Calculated properties

formula	symmetry	system	functional	remark	result
indium zinc oxide (amorphous, 1 In per 5 Zn)	-	O atom (neighbours Zn at 1.95 Å (which has 4 O), In at 2.11 Å (6 O), In at 2.14 Å (6 O); 3.74 Å from the defect) at an O vacancy with one H 2.7 Å away (charge -1; as H on metal; the missing O was bonded to 4 Zn; the metals nearest to the vacant site are Zn at 1.6 Å, Zn at 1.7 Å, Zn at 1.7 Å, Zn at 2.8 Å and Zn at 3.1 Å)	HSE06 ΔSCF on r2SCAN geometries	not checked against measurements; a learned potential made the glass; metals trap two of the electrons, and in HSE06 such forms are almost never as stable as charge +1; without the cell's charged background, about 0.2 eV higher per unit of positive charge	ΔEB(O 1s) with respect to the pristine-film O average -0.55 eV
dissociation SiH2Cl2* → SiH2Cl* + Cl* on the mixed Ni/Si-terminated NiSi(111) surface precovered with 1.9 dmap per nm²	-	1.54 nm² cell, dmap: 1-dimethylamino-2-propoxide	harmonic transition-state theory on RPBE//rev-vdW-DF2	an adsorbed state may be short-lived; only a state on top of the layer, and a chemisorbed one may have been missed; the layer has a lower arrangement that the search missed; the barrier may be too high, as the path starts above the reactants' lowest state; only an estimate, as no saddle converged; the reactant is unbound in this method, so this means little	log10(kf/s⁻¹) at 200 °C -3.1; log10(kf/s⁻¹) at 300 °C -0.5; log10(kf/s⁻¹) at 400 °C 1.3
substitutional Co on the Al site at the Σ5(210)[001] symmetric tilt grain boundary of CsCl-type NiAl	-	1.36 solute atoms/nm²	RPBE	not checked against measurements	segregation energy from the same sort of site in bulk NiAl (negative if bound) at the most stable site -0.39 eV
β-Si3N4(0001) with NH2 and NH coverages of 6.0 and 6.0 nm⁻²	-	band of the umbrella of CH3 bonded to C (6 modes per cell) at the reacting site after the step N-H* + Mo(NtBu)2(NMe2)2 → N-Mo(NtBu)2(NMe2)* + HNMe2, in-plane cell area of 1.5 nm²	rev-vdW-DF2	not checked against measurements; the product may have lower forms	infrared intensity per cell for polarization perpendicular to the surface 12 km/mol
reaction Al(CH3)Cl2* → Al(CH3)Cl* + Cl* on Al-terminated D023-ZrAl3(110)	-	-	harmonic transition-state theory on RPBE//rev-vdW-DF2	-	log10(kf/s⁻¹) at 200 °C 11.6; log10(kf/s⁻¹) at 300 °C 11.8; log10(kf/s⁻¹) at 400 °C 12.0; log10 of the reverse reaction rate per site in s⁻¹ at unit coverages and 300 °C 10.9; log10 of the reactive uptake coefficient per gas-surface collision at T = 300 °C 0.0
Co(PF3)4/CoSi2(111) (Si-terminated, Si precoverage 6.1 nm⁻²)	-	in-plane cell area 1.49 nm²	optB88-vdW//rev-vdW-DF2	the same calculation in rev-vdW-DF2 missed its lab check on clean surfaces; the surface itself rearranges	formation energy relative to Co(s), HF(g), PH3(g) and H2(g) -9.57 eV; ΔΔE_ads vs. clean surface (positive = weaker binding) -1.14 eV
wurtzite Al0.75Sc0.25N co-doped with Ca (8.33% of cation sites) and Hf (8.33% of cation sites)	-	σ = 0, Al28Sc12Hf4Ca4N48 SQS (one configuration), homogeneous P reversal, wurtzite → h-BN-like → inverted wurtzite	r²SCAN	the same calculation in r2SCAN+rVV10 missed its lab check; real films switch at far lower fields	intrinsic coercive field for forward switching, from the steepest slope of the energy path 12.6 MV/cm; intrinsic coercive field from the maximum slope of the switching path, backward 11.6 MV/cm
HfSiO4 (hafnium silicate)	I4_1/amd	substitutional vanadium on the Hf site, spin-polarized, total moment 2 μB at charge state -1 and 3 μB at charge state -2	HSE06	from an extrapolated curve; such barriers missed their lab check, and real ones can be far lower	height of the crossing point above the initial-state minimum in the configuration coordinate diagram, electron capture at q = -1 0.11 eV
OH-terminated α-cristobalite SiO2(101) with 4.9 single Si-OH groups per nm²	-	band of the bend of OH bonded to Si (the lower in wavenumber of 2 such; one mode per cell) at the reacting site after the step Hf-O-H* + InMe3 → Hf-O-InMe2* + CH4 (earlier: HfCl4 binds at O-H and loses Cl as HCl, then H2O replaces the grafted group's Cl with OH, releasing HCl (three times)), in-plane cell area of 1.6 nm²	r2SCAN+rVV10	such values missed their lab check in r2SCAN+rVV10; the product may have lower forms	harmonic frequency ω 1032 cm^-1
reaction Hf(N(CH3)2)4(g) + 4 SiH2I2(g) → HfSi2(s) + 2 SiI4(g) + 4 CH3NCH2(g) + 6 H2(g)	-	-	RPBE//rev-vdW-DF2	this method missed its lab check, putting depositions too far uphill	ΔEel for the reaction 4.42 eV; free energy of reaction, ΔGr, at 200 °C and a partial pressure of 1 bar for each gas -0.28 eV; free energy of reaction, ΔGr, at 300 °C and a partial pressure of 1 bar for each gas -1.10 eV; free energy of reaction, ΔGr, at 400 °C and a partial pressure of 1 bar for each gas -1.93 eV
short-circuited Rh(111)/Hf0.5Zr0.5O2(111)/Rh(111) capacitor with the film in the ferroelectric Pca2_1 phase	-	6 cation planes thick, ordered alloy, fcc Rh strained to fit the film, abrupt single-domain model, polarization counted from cubic fluorite, with 1/2 H added for each outermost cation at its top interface, polarized away from the top interface, at the interface that the polarization points away from	r2SCAN+rVV10	not checked against measurements	density of atomic contacts across the interface between film-side H and electrode-side Rh 11.0 per nm²; shortest H(film)–Rh(electrode) distance 1.64 Å; mean interfacial bond length between film H and electrode Rh 1.79 Å; density of atomic contacts across the interface between film-side O and electrode-side Rh 6.6 per nm²; shortest O(film)–Rh(electrode) distance 1.99 Å; mean interfacial bond length between film O and electrode Rh 2.09 Å
indium gallium oxide (amorphous, 1 In per 5 Ga)	-	Ga atom (neighbours O at 1.84, 1.87 and 1.87 Å; H at 1.62 Å; nearest metal Ga at 2.78 Å; 1.62 Å from the defect) at an O vacancy holding one H (charge +1; as H on metal; the missing O was bonded to 1 In and 2 Ga; nearest metals Ga at 1.9 Å, Ga at 2.1 Å, In at 2.2 Å, Ga at 3.6 Å and Ga at 3.6 Å)	HSE06 on r2SCAN geometries	such values missed their lab check; a learned potential made the glass	gallium-71 quadrupolar coupling C_Q -13.6 MHz; EFG asymmetry parameter η 0.81
rhenium interstitial in amorphous MoN	-	initially placed in the largest voids and relaxed, averaged over sites	RPBE on r2SCAN geometries	the same calculation in r2SCAN missed its lab check; a learned potential made the glass; the glass settled further at some sites; single hops understate the barrier to diffusion	single-hop diffusion barrier, easiest hop 1.18 eV; solution energy at the saddle point of the lowest-barrier hop, relative to bulk Re 2.41 eV
amorphous Al2O3 with 7.2 OH per nm²	-	surface O atom (bonded to H and Al, and to Ta of the adsorbate; donating an H bond to O; 0.6 Å below the adsorbate-free surface's top heavy atom) beside intact adsorbed Ta(NMe2)5, coverage 0.45 per nm²	PBEsol ΔSCF on r2SCAN+rVV10 geometries	its lab check passed, but had no case like this; one small patch, and a learned potential made the glass; the surface is metastable, as it has a lower form; partly dissociated, with a bond stretched by over 18%; at best metastable, as a reacted form is lower; a bond of the surface opens	O 1s BE (vs. E_vac of the adsorbate-free surface, one-point calibration to experiment) 536.49 eV; O 1s chemical shift referenced to the substrate's own O 1s line 0.44 eV
the gas-phase insertion ScCp2Cl + SiF2 → Sc(SiClF2)Cp2	-	-	ωB97X-D3(BJ)	the bond is only partly broken in the product	separation in the product of the scandium and chlorine atoms whose bond was cleaved 2.64 Å; Mayer bond order of the broken Sc-Cl bond in the product 0.48; new Sc–Si bond length in the product 2.62 Å; Mayer bond order of the product's new scandium–silicon bond 0.77; new Si–Cl bond length in the product 2.25 Å; Mayer bond order of the product's new silicon–chlorine bond 0.71
reaction Co(acac)2* → Co(acac)* + acac* on Co/Si-terminated CoSi(100) precovered with 10.2 H per nm²	-	1.56 nm² cell, acac: acetylacetonate	r2SCAN+rVV10//rev-vdW-DF2	the same calculation in rev-vdW-DF2 missed its lab check on clean surfaces' barriers; the energy of spin polarization is rev-vdW-DF2's; DFT didn't follow the whole path; the slab's lower magnetic state isn't used; may be off by tenths of an eV, from the treatment of spin; may be bound too weakly, as this method favours another spin	activation energy (Ea) relative to the adsorbed reactant state 1.86 eV
SiH3CH3(a) → SiH2CH3(a) + H(a) on Si-terminated t-MoSi2(112) predosed to a coverage of 16.9 F atoms/nm²	-	in-plane cell area 1.24 nm²	harmonic transition-state theory on rev-vdW-DF2	this method missed its lab check on clean surfaces' barriers; the surface itself rearranges; the layer rearranges into a higher form than its reference, and a lower one may exist; an adsorbed state may be short-lived; the layer has a lower arrangement that the search missed; may include a further rebuilding of the surface; only an estimate, as no saddle converged	log10 of the reverse reaction rate per site in s⁻¹ at unit coverages and 300 °C 5.3
the aqueous cleavage of the Si-O bond of Si(CH3)(OH)2-OSiH3 (a cluster model of a low-k organosilicate) by F⁻	-	6 further explicit waters, etchant at 1 mol/L, associative path	ωB97M-V/SMD//B3LYP-D4	this method missed its lab check	effective activation Gibbs energy at 25 °C (maximum rise above the lowest preceding minimum, reactants included) 57.3 kJ/mol; log10 of the pseudo-first-order Eyring rate constant per bond in s⁻¹ at 25 °C and 1 mol/L etchant 2.8; dilute-limit log k at 25 °C (k = second-order Eyring rate constant per bond in M⁻¹ s⁻¹) 2.8
4H-silicon carbide	P6_3mc	Vac_Si-P_Si, 4H polytype, charge -2, C1 but nearly Cs symmetry, local vibrational mode: the highest of 3 found about its light atoms, mainly a stretch of C-P	r²SCAN	-	harmonic frequency ω 1033 cm^-1; ω_harm (one ¹²C → ¹³C, 1.69 Å from defect P) 1006 cm^-1
WSi2	I4/mmm	W on Si's site paired with interstitial Si, lowest such form found	r2SCAN + dilute-defect thermodynamics with r2SCAN vibrations	not checked against measurements; may not be converged with the cell's size	log10 of the equilibrium defect concentration per lattice site at 400 °C in the stoichiometric crystal -67.2; base-10 logarithm of the equilibrium number of defects per lattice site at 400 °C in off-stoichiometric material with 0.2 at.% excess silicon -79.5; base-10 logarithm of the equilibrium number of defects per lattice site at 400 °C in off-stoichiometric material with 0.2 at.% excess tungsten -45.9
a-HfO2 on monolayer WSe2	-	O atom (bonded to 1 H at 0.97 Å and 3 Hf at 2.10 to 2.67 Å; bonded to the added H; 2.7 Å into the amorphous HfO2 from the interface) at interstitial H (charge +1; 1.7 Å into the amorphous HfO2 from the interface) in a stack	HSE06 ΔSCF on HSE06+D3(BJ) geometries	atoms' shifts narrowly missed their lab check; one small model of the interface; includes a wider rearrangement of the stack	O 1s BE shift vs. the same atom without the defect 2.07 eV
orthorhombic Hf0.5Zr0.5O2(100) slab supported on non-crystalline SiO2	-	Zr atom (bonded to 6 O at 2.07 to 2.33 Å; 2.1 Å from the defect's centre; 4.0 Å into the orthorhombic Hf0.5Zr0.5O2 from the interface) at an O vacancy (charge 0; 4.5 Å into the orthorhombic Hf0.5Zr0.5O2 from the interface) in a stack	HSE06	one small model of the interface; the alloy is an ordered stand-in	zirconium partial atomic charge (IAO scheme, ground state) 1.31 e
amorphous In-Ga-Zn oxide (In:Ga:Zn = 10:1:1)	-	O atom (of a hydroxyl; neighbours Zn at 2.05 Å (which has 5 O), In at 2.26 Å (6 O), In at 2.27 Å (6 O); H at 0.968 Å; 0.97 Å from the defect) at interstitial H (charge +1; as a hydroxyl; nearest metals Zn at 2.5 Å, In at 2.7 Å, In at 2.8 Å, In at 2.8 Å and In at 3.4 Å), 1 eV broadening, energy scale calibrated to ZnO's measured peak	LAK with a full core hole on r2SCAN geometries	not checked against measurements; a learned potential made the glass	absolute height of the 1st of 2 peaks in the oxygen K-edge absorption spectrum 1.24 Mb; σ_peak (O K-edge, 2nd of 2 peaks) 0.76 Mb
short-circuited Ru(0001)/HfO2(111)/Ru(0001) capacitor with a polar Pca2_1 film	-	6 cation planes thick, hcp Ru strained to fit the film, abrupt single-domain model, polarization counted from cubic fluorite, with 1/2 O removed and 1/2 F added for each outermost cation at its top interface, polarized away from the top interface	TASK on r2SCAN+rVV10 geometries	not checked against measurements	change in electron barrier height at the top interface relative to the stoichiometric interface -0.27 eV